We ran vdW-DF2 on Mo2TiC3 in I4/mmm and found that its cell volume per atom is 11.0 Å³ per atom.